DFT results

Crystal  Space group  Method  Computed band gap [eV]  observed
AlGaO6SiSr  P21/c, monoclinic  HSE06  5.97  -
BiKO3  Pn-3, cubic  HSE06  2.08  BiKO3 (phase not stated): band gap = 2.04 eV
Br4Li2Mg  Fmmm, orthorhombic  DD-r2SCANH with spin-orbit coupling  6.81  -
Li3O4Sb  I-43m, cubic  HSE06  4.52  -